DFT results

Calculations on NaTaSO2 (space group P4/mmm) (-2% biaxial strain in the (110) plane) with r2SCAN (remark: doubtful) yield a hole mass (harmonic mean over directions) of 1.284 m_e. With optB88-vdW, we obtain for alpha-PbO (space group P4/nmm) a hole mass (harmonic mean over directions) of 2.856 m_e. Calculations on monoclinic ordered Sn$_{0.25}$Si$_{0.75}$O$_2$ (space group C2) with PBE (remark: doubtful) yield a hole mass (harmonic mean over directions) of 4.870 m_e. With PBE, we obtain for rhombohedral ordered In$_{0.5}$Al$_{1.5}$O$_3$ (space group R$\bar{3}$) (remark: doubtful) a hole mass (harmonic mean over directions) of 2.038 m_e.